## anatase (TiO₂), Sn_Ti, μ_tot(q = +1) = 1 μB, μ_tot(q = 0) = 0 μB
DD-r2SCAN results
remark: such values missed their lab check
effective phonon energy (charge +1, along the +1/0 configuration coordinate): 39 meV
relaxation energy (charge 0, from the geometry of charge +1): 1.35 eV
Huang Rhys factor (charge 0, from the geometry of charge +1): 29
effective phonon energy (charge 0, along the +1/0 configuration coordinate): 42 meV
emission width at 0 K (electron capture at charge +1): 0.61 eV